Simulation summary

HISS run on Ti4Nb4Rh(110) (space group No. 139), slab thickness = 13.6 Å (remark: doubtful: it includes the strain energy of another functional's geometry) finished: specific surface energy = 2.32 J m⁻²
r2SCAN run on CsCuF3 (space group P4/mbm), (100) surface, 12.9 Å film (remark: doubtful) finished: net spin moment = 0.20 μB per atom
r2SCAN run on LuAgTe2 (space group No. 164), arsenic replacing tellurium, 1 in every 18 substituted finished: substitution energy E_sub = 1.03 eV
r2SCAN run on Ba3Ga2Si2 (space group No. 71) finished: electronic DOS in a window of about ±0.4 eV centered on the Fermi energy = 0.403 states/eV per atom
PBEsol run on HfMnIrRh (space group F-43m) finished: incompressibility = 210 GPa
HSE06 run on calcium metastannate (CaSnO3) (space group No. 62) finished: calculated lowest direct band-gap energy E_dir = 4.324 eV
HSE06 run on BaHfSe3(001) (space group No. 63), slab thickness = 5.2 Å finished: calculated band gap = 2.01 eV
r2SCAN run on Sc10In3Te3 (space group P-62m), Al substituting for In, 1 in 6 finished: a-axis lattice constant = 8.417 angstrom, c lattice constant = 5.996 angstrom, mean dopant-site bond length (CN = 11) = 3.085 angstrom, ΔV_atom/V_atom = -0.708 %
r2SCAN run on Hf2Ta2NbC5 (space group No. 139) finished: V/N = 11.6 Å^3/atom
LDA run on BaAg3In, (100)-oriented film, ≈8 Å thick, Ag → Au substitution at the outermost Ag sites finished: electronic DOS in a window of about ±0.2 eV centered on the Fermi energy = 0.475 states/eV per atom
r2SCAN+D3(BJ) run on Ti2GaN (space group No. 194), tantalum replacing titanium, 1 in every 16 substituted finished: electronic DOS in a window of about ±0.4 eV centered on the Fermi energy = 0.400 states/eV per atom
r2SCAN run on PdTe (space group R-3m) finished: electronic DOS in a window of about ±0.4 eV centered on the Fermi energy = 0.489 states/eV per atom
HISS run on BaB2PbO6 (space group No. 148), selenium replacing oxygen, 1 in every 24 substituted finished: calculated width of the largest electronic gap close to E_F = 3.296 eV, calculated energy separation between the highest filled and lowest empty states = 3.296 eV
BEEF-vdW run on TiV3In2C2 (space group No. 156), neutral indium antisite on the titanium site, calculated in a cell of 32 atoms finished: electronic DOS in a window of about ±0.4 eV centered on the Fermi energy = 0.649 states/eV per atom
HSE06 run on Na2TlPO4(100) (space group No. 121), slab thickness = 14.1 Å finished: average nearest-neighbor distance ⟨d_NN⟩ = 1.886 angstrom, slab thickness between the outermost nuclei = 12.83 angstrom, minimum atomic pair distance r_min = 1.530 angstrom
PET-MAD-S 1.6 (machine-learned potential) run on LaAuAl (space group No. 44) finished: V/N = 24.0 Å^3/atom
LDA run on Cs2TiBr5I(100) (space group No. 107), slab thickness = 3.8 Å finished: conduction band minimum below the vacuum level = 4.79 eV
MS-PBEl run on Sc3Pd2Al4 (space group No. 174) finished: electronic DOS in a window of about ±0.4 eV centered on the Fermi energy = 0.410 states/eV per atom
PBEsol run on Sr2LaTe3 (space group P-3m1) finished: electronic DOS in a window of about ±0.2 eV centered on the Fermi energy = 0.348 states/eV per atom, shear modulus (VRH average) = 24.01 GPa, polycrystalline Young's modulus (Hill) = 60.75 GPa, elastic stiffness c11 = 73.75 GPa, elastic stiffness c12 = 21.82 GPa, elastic stiffness c13 = 33.35 GPa
WC run on Cu7P (space group No. 225), neutral copper antisite on the phosphorus site, in the phosphorus-rich limit, using a cell of 32 atoms (remark: doubtful: it includes the strain energy of another functional's geometry) finished: defect formation energy = -0.09 eV
LDA run on TiNb3C2P2(11-20) (space group No. 156), slab thickness = 8.1 Å finished: electronic DOS in a window of about ±0.2 eV centered on the Fermi energy = 0.559 states/eV per atom
PBEsol+SOC run on MnIrCoAl (space group F-43m), (110) surface, 4.1 Å film finished: specific surface energy = 2.47 J m⁻²
PET-OMAD-S (machine-learned potential) run on Zr3NbAl2C2 (space group P3m1) (remark: without LO-TO splitting) finished: highest phonon wavenumber at q = 0 (without LO–TO splitting) = 603 1/cm
PBEsol run on Ag2FeSnS4 (space group No. 42) finished: a-axis lattice constant = 7.752 angstrom, b lattice parameter = 7.768 angstrom, c lattice constant = 11.59 angstrom
r2SCAN+rVV10 run on SrPb2O2Cl2 (space group No. 12), neutral strontium antisite on the lead site, calculated in a cell of 28 atoms finished: average outward movement of the atoms coordinating the defect site = 0.063 angstrom, max. displacement of host atoms = 0.500 angstrom
r2SCAN+rVV10 run on antiperovskite MgCo3C (space group Pm-3m), Li substituting for Mg, 1 in 8 finished: electronic DOS in a window of about ±0.4 eV centered on the Fermi energy = 0.568 states/eV per atom, spin polarization P close to the Fermi level = -7.55 %, largest atomic spin magnetic moment = 0.963 Bohr magnetons
SevenNet-0 (machine-learned potential) run on YFe2GeP (space group I4mm) (remark: without LO-TO splitting) finished: highest phonon wavenumber at q = 0 (without LO–TO splitting) = 353 1/cm
r2SCAN run on Cd2Zn3TeSSe3 (space group No. 6) finished: calculated band gap = 0.91 eV
PET-OMAD-S (machine-learned potential) run on SrScIn (space group No. 129) finished: shear modulus (VRH average) = 17.72 GPa, polycrystalline Young's modulus (Hill) = 45.22 GPa, elastic stiffness c11 = 62.89 GPa, elastic stiffness c12 = 9.39 GPa, elastic stiffness c13 = 27.22 GPa, elastic stiffness c33 = 50.23 GPa
PBEsol run on BaPdCuGa(11-20) (space group No. 160), slab thickness = 6.6 Å finished: work function = 3.01 eV
mTASK run on lead disulfide (PbS2) (space group No. 58), (001) slab, slab thickness = 10.9 Å finished: conduction band minimum below the vacuum level = 2.67 eV
OFR2 run on Ta3WCu4Al4 (space group No. 8) finished: electronic DOS in a window of about ±0.4 eV centered on the Fermi energy = 0.419 states/eV per atom